crystal	space group	case	theory	remark	result
monoclinic ordered Hf₀.₅Zr₀.₂₅Ti₀.₂₅O₂	C2/m, monoclinic	+1.5% biaxial strain in the (001) plane	r2SCAN	-	hole mass (harmonic mean over directions) 2.114 m_e; energy relative to the unstrained cell 5.240 meV/atom; mean in-plane stress, positive in tension 4.806 GPa
AlGa3Sn4Se4	Pm	on the lattice of AlGa3Sn4Te4	HSE06	-	calculated band gap 0.0 eV
monoclinic C₅H₈O₃	C2/c, monoclinic	-	optB88-vdW	-	electron effective mass 3.39 electron masses
Co4Pd3Ni2	C2/m	-	EAM (force field)	without LO-TO splitting	highest zone-center phonon 257 cm⁻¹
hexagonal RbScTe₂	P6₃/mmc, hexagonal	-	r2SCAN	without LO-TO splitting	highest zone-center phonon 248 cm⁻¹
triclinic MoFe₃B₄	P1̄, triclinic	-	r2SCAN	-	density 7.091 g/cm³; mean distance to the nearest neighbour 1.980 Å; lattice constant a 5.171 Å; lattice constant b 5.184 Å; lattice constant c 6.406 Å
tetragonal Y₂Co₃RuGe₄	P4̄m2, tetragonal	-	r2SCAN	-	volume 16 Å³ per atom
monoclinic C₂H₁₂Ga₂N₂	P2₁/c, monoclinic	+1.5% shear strain between [001] and [010]	LDA	-	calculated band gap 4.5 eV
monoclinic Au₂Zn₂F₇	C2/m, monoclinic	-	r2SCAN	doubtful: it includes the strain energy of another functional's geometry	formation energy -1.7 eV per atom
cubic SiC₂N₄	Pn3̄m, cubic	+1.2% biaxial strain in the (111) plane	r2SCAN	-	onset of strong absorption (10 per μm) 4.917 eV; reflectance at 589 nm 6.680 %; refractive index at 589 nm 1.697; extinction coefficient at 589 nm 0.000; refractive index at 193 nm 1.682; extinction coefficient at 193 nm 1.241
trigonal Ni₂Ag₂In₅Bi	P3m1, trigonal	-3% biaxial strain in the (0001) plane	PBEsol	-	mean in-plane stress, positive in tension -3.294 GPa
orthorhombic BaNa₂GeSSe₃	Cmc2₁, orthorhombic	-	HSE06	-	energy relative to the Cm order -2.067 meV/atom
Rb2CaMgSb2	P-4m2	-	PET-MAD-S 1.6 (machine-learned potential)	-	lowest optical phonon at the zone centre (negative if imaginary) 59.29 cm⁻¹
tetragonal ZnAc₂O₄	I4/mmm, tetragonal	-0.5% biaxial strain in the (001) plane	HSE06	-	calculated smallest direct gap 4.364 eV; energy relative to the unstrained cell 0.658 meV/atom; mean in-plane stress, positive in tension -1.279 GPa
orthorhombic FeS₂	-	+2.4% uniaxial strain along [010], other dimensions held	PBEsol	-	calculated band gap 0.9 eV
monoclinic Ag₃AlS₄	Pc, monoclinic	-	PBEsol+D3	doubtful: it includes the strain energy of another functional's geometry	energy relative to the I-42m order 8.269 meV/atom
1T-NbS₂	-	+2% uniaxial strain along [11-20], other dimensions held	MVS	-	density of states within about 0.2 eV of the Fermi level 0.634 states/eV per atom; mean Fermi velocity 4.367 10⁵ m/s
tetragonal V₃B₂	P4/mbm, tetragonal	+1.6% biaxial strain in the (001) plane	r2SCAN	-	density of states within about 0.2 eV of the Fermi level 0.383 states/eV per atom; energy relative to the unstrained cell 8.958 meV/atom; mean in-plane stress, positive in tension 8.814 GPa
cubic Na₂LiNiH₆	Fm3̄m, cubic	-	v2-sregTM	-	density of states within about 0.2 eV of the Fermi level 0.255 states/eV per atom
CaC₂-III	-	-	DD-PBE0	-	calculated band gap 4.4 eV
orthorhombic LuWO₄	Cmmm, orthorhombic	on the lattice of ScWO4	HSE06	-	calculated band gap 0.0 eV
orthorhombic TiCoNiCu	Pmmm, orthorhombic	-	HSE06	-	elastic Debye temperature 491.1 K
NbMo2Pt2Al4	C222	at 4 GPa	r2SCAN	-	density of states within about 0.2 eV of the Fermi level 0.720 states/eV per atom
cubic ZrRuCoAl	F4̄3m, cubic	-	PBEsol+DMFT	-	largest lasting moment of a d shell in the paramagnet 0.081 μB; largest instantaneous moment of a d shell 1.414 μB; mass enhancement of the quasiparticles 1.254